Calculated properties

With PBEsol+DMFT, we obtain for Fe3CrTe4 in P-43m ((001) in-plane biaxial strain of -3%) a calculated VBM–CBM gap of 0.0 eV.
With GW (G0W0@r²SCAN), we obtain for Zn5SeTe4 in I-4 a calculated VBM–CBM gap of 2.4 eV.
With GW (G0W0@HSE06), we obtain for CaS2C2O6F6 in R-3 a calculated VBM–CBM gap of 10.7 eV.
Calculations on MnAs2O6 in P-31m (spins 120° spiral) with HSE yield a calculated VBM–CBM gap of 3.1 eV.
With AM05, we obtain for Al2W3Nb2Ta in C2 a calculated VBM–CBM gap of 0.0 eV.
With TASK, we obtain for ordered AlSe0.5S0.5 in Cm a calculated VBM–CBM gap of 2.5 eV.
With HSE, we obtain for Rh3RuZr2Hf2 in P1 a calculated VBM–CBM gap of 0.0 eV.
Calculations on Tl2PbCaSe2I2 in R3m with PBE0 yield a calculated VBM–CBM gap of 2.2 eV.
Calculations on VCu3 in Fm-3m with HSE yield a calculated VBM–CBM gap of 0.0 eV.
With HISS, we obtain for NbO in I-4m2 a calculated VBM–CBM gap of 0.0 eV. When NbO (phase not stated) is measured, the band gap is 0 eV (a metal, no gap).
Calculations on PtBaTl2O4 in I-4m2 (in the K2BaPtO4 lattice) with r²SCAN (remark: doubtful: a missing or small moment may come from starting with too little spin, or none) yield a calculated VBM–CBM gap of 0.0 eV.
With vdW-DF, we obtain for Re2PtSe2Te4 in P-6m2 a calculated VBM–CBM gap of 0.0 eV.
Calculations on Hg2GeSe4 in I-42m with rVV10 yield a calculated VBM–CBM gap of 0.4 eV. When Hg2GeSe4 (low-temperature tetragonal, I-4) is measured, the band gap is 1.17 eV.
Calculations on HfTi3Si2C6 in P3m1 with rSCAN yield a calculated VBM–CBM gap of 1.0 eV.
Calculations on MoPt2-type VPt2 in Immm with optB88-vdW yield a calculated VBM–CBM gap of 0.0 eV.
Calculations on Cd3Sn2CaO6 in P4mm with PBEsol+D3(BJ) yield a calculated VBM–CBM gap of 0.0 eV.
Calculations on Sn4Pb4SeTe7 in R3m with HSE yield a calculated VBM–CBM gap of 0.6 eV.
With HSE, we obtain for AuBiTe in C2/c (+2.4% biaxial strain in the (001) plane) a calculated VBM–CBM gap of 0.5 eV.
Calculations on CdAgY2 in P4/mmm ((001) in-plane biaxial strain of +2.4%) with HSE yield a calculated VBM–CBM gap of 0.0 eV.
With HSE06+D3, we obtain for CCl4 in I-42m a calculated VBM–CBM gap of 6.2 eV.
Calculations on In2Ge2O7 in P43212 (on the lattice of Y2Ge2O7) with HSE yield a calculated VBM–CBM gap of 3.0 eV. In experiments on unstrained In2Ge2O7 (C2/m), the band gap is 4.43 eV.
With LDA, we obtain for GaNi2Co in P4/mmm a calculated VBM–CBM gap of 0.0 eV.
Calculations on Cs2SeS2 in Cmc2_1 (ε_[001] = -3%, uniaxial) with HSE yield a calculated VBM–CBM gap of 2.2 eV.
Calculations on Ag2BaC2O6 in P-3 with DD-r²SCANH yield a calculated VBM–CBM gap of 5.6 eV.